Computed values

HCHO* → HCO* + H* on Mo(110)
functional: r2SCAN+rVV10//rev-vdW-DF2
remark: not checked against measurements
ΔE_rxn (species adsorbed separately): -0.49 eV

gaseous Ti(NH2)2(NMe2)2⁻, doublet, anion of: diamidobis(dimethylamido)titanium
functional: ωB97X-D3(BJ)
zero-point energy: 5.698 eV

an isolated pair of neutral F and Hf atoms, lowest electronic state found, relative to the separate atoms
functional: scalar-relativistic LDA
remark: not checked against measurements; lacks spin-orbit coupling, which matters here
two-body interaction energy at 1.4 Å separation: -1.543 eV
two-body interaction energy at 1.5 Å separation: -4.982 eV
two-body interaction energy at 1.6 Å separation: -6.885 eV

CH₂NH on Co/Si-terminated CoSi₂(110)
functional: r2SCAN+rVV10//rev-vdW-DF2
remark: the same calculation in rev-vdW-DF2 missed its lab check
adsorbate binding energy (negative = attractive): -2.16 eV
ΔE_form with CH₄, NH₃ and H₂ gases as the energy reference: 0.53 eV

β-Si₃N₄(0001) terminated with 6.0 NH₂ and 6.0 NH groups per nm², reaction N-H* + SiMe2(NMe2)2 → N-SiMe2(NMe2)* + HNMe2 (first ligand exchange), 1.50 nm² supercell
functional: RPBE//r2SCAN+rVV10
remark: not checked against measurements
E_ads before reaction (negative = bound): 0.31 eV
E(separated products) − E(separated reactants): 0.34 eV
E(separated products, best site found) − E(separated reactants): 0.24 eV
energy of the adsorbed products relative to the separated reactants, before desorption: 0.56 eV
desorption energy of the gaseous product: -0.22 eV

nickel disilicide in Fm3̄m, cubic, Ni-site Sn
functional: PBEsol
remark: not checked against measurements
formation energy change ΔE_form for a -1.5% hydrostatic change in cell volume: 399 meV
formation energy change ΔE_form for a +1.5% hydrostatic change in cell volume: -387 meV
change in defect formation energy at -2% biaxial strain in the (001) plane: 425 meV
change in defect formation energy at +2% biaxial strain in the (001) plane: -145 meV
ΔEf at -1% strain under uniaxial stress along [100]: 61 meV
ΔEf at +1% strain under uniaxial stress along [100]: -28 meV

titanium in P6₃/mmc, hexagonal, In on Ti's site at the I2 stacking fault on (0001)
functional: r2SCAN
remark: not checked against measurements
segregation energy at the site closest to the fault plane (negative = bound): -0.401 eV

free pair of neutral magnesium and antimony atoms, unrestricted formalism, lowest electronic state obtained
functional: scalar-relativistic LDA
remark: unlike r2SCAN's
number of unpaired electrons (nα − nβ) at r = 2.6 Å: 1